| formula | space group | system | method | remark | energy above its best site at the step [eV] |
|---|---|---|---|---|---|
| W (tungsten) | Im-3m | adsorbed atomic Cl on the (110) surface, unreconstructed, with the step along [1-11], on the vicinal (5 4 -1) surface with terraces 11.6 Å wide, one Cl per 8.2 Å of step, with Cl at the step, bonded to 2 W of the terrace and 1 W of the step's edge | PBEsol | not checked against measurements; on a coarse k-mesh; may be a saddle | 0.61 |
| Mo (molybdenum) | Im-3m | adsorbed atomic Br on the (110) surface, unreconstructed, with the step along [1-11], on the vicinal (5 4 -1) surface with terraces 11.5 Å wide, one Br per 8.1 Å of step, with Br at the step, bonded to 2 Mo of the terrace and 1 Mo of the step's foot | PBEsol | not checked against measurements; on a coarse k-mesh; may be a saddle | 0.51 |